Simulation summary

Calculations on an O atom (bonded to 2 Ga and 1 Zn; to 1 In and 2 Ga without the defect; 3.92 Å from the defect) at interstitial H (charge -1; as a hydroxyl; nearest metals In at 2.6 Å, Ga at 2.6 Å, Ga at 3.1 Å, In at 3.3 Å and Ga at 3.4 Å) in amorphous InGaZnO4 with a low mass density of 5.53 g cm⁻³ with HSE06 on r²SCAN geometries (remark: such values missed their lab check; a learned potential made the glass; metals trap two of the electrons, and in HSE06 such forms are almost never as stable as charge +1) yield a quadrupole coupling C_Q of ¹⁷O of 4.89 MHz.